First-principles data

Q: What does DFT-r2SCAN give for GaScMgO4 (R3m) (+3% biaxial strain in the (0001) plane)?
A: The strain normal to the (0001) plane is -2.750 %.

Task: estimate the DFT-PBEsol result for Bi3Sb (R3m) (+0.5% biaxial strain in the (0001) plane).
Answer: strain normal to the (0001) plane -0.553 %

Task: estimate the DFT-r2SCAN result for Cd4HgSe5 (P3m1) (+2.4% biaxial strain in the (0001) plane).
Answer: strain normal to the (0001) plane -2.164 %

Task: estimate the DFT-PBE result for Hf2Ti3N5 (R-3m) (+2% biaxial strain in the (0001) plane).
Answer: strain normal to the (0001) plane -1.492 %

Task: estimate the DFT-PBE result for GeSiO4 (P6_3) (-1% biaxial strain in the (0001) plane).
Answer: strain normal to the (0001) plane 0.309 %

Q: What does DFT-PBEsol give for LiNbO3-type SnMnO3 (-1.5% biaxial strain in the (0001) plane)?
A: The strain normal to the (0001) plane is 1.731 %.

Q: What does DFT-PBEsol give for β-NiS (+2% biaxial strain in the (0001) plane)?
A: The strain normal to the (0001) plane is -1.507 %.

Task: estimate the DFT-PBE result for Al2GaPAs2 (P3m1) (+1.5% biaxial strain in the (0001) plane).
Answer: strain normal to the (0001) plane -0.680 %

Task: estimate the DFT-PBE result for Si7C3Ge4 (R3m) (-3% biaxial strain in the (0001) plane).
Answer: strain normal to the (0001) plane 1.758 %

Task: estimate the PBE+D3(BJ) result for NbScPS2 (R3m) (-1% biaxial strain in the (0001) plane).
Answer: strain normal to the (0001) plane 0.604 %

Task: estimate the DFT-PBE result for BAlSb2 (R3m) (+0.5% biaxial strain in the (0001) plane).
Answer: strain normal to the (0001) plane -0.200 %

Q: What does DFT-PBE give for MoTiN2 (P-6m2) (-0.8% biaxial strain in the (0001) plane)?
A: The strain normal to the (0001) plane is 0.289 %.

Task: estimate the DFT-PBEsol result for MnVSr3O8 (R3m) (+3% biaxial strain in the (0001) plane).
Answer: strain normal to the (0001) plane -1.897 %

Q: What does DFT-PBEsol give for GaAl2N3 (P3m1) (-0.5% biaxial strain in the (0001) plane)?
A: The strain normal to the (0001) plane is 0.273 %.

Q: What does DFT-PBE give for Ge2Sn (P3m1) (-0.75% biaxial strain in the (0001) plane)?
A: The strain normal to the (0001) plane is 0.420 %.

Q: What does PBE+D3(BJ) give for ReMo3S8 (P-6m2) (-3% biaxial strain in the (0001) plane)?
A: The strain normal to the (0001) plane is 1.878 %.